DFT results

MgRhSeCl₃ (space group P2₁/m, No. 11) by r2SCAN+rVV10 -> density 4.06 g/cm³, energy above competing phases 7 meV/atom, cohesive energy 3.87 eV/atom
K₂MgH₄ (space group I4/mmm, No. 139) by r2SCAN+rVV10 -> density 1.65 g/cm³, energy above competing phases -5 meV/atom, cohesive energy 2.23 eV/atom
K₃VO(CO₃)(O₂)₂ (space group Cm, No. 8) by DFT (r2SCAN) -> density 2.66 g/cm³, energy above competing phases 56 meV/atom, cohesive energy 4.70 eV/atom
Zr₇F₂₆ (space group Ibam, No. 72) by DFT (r2SCAN) -> density 3.85 g/cm³, cohesive energy 5.82 eV/atom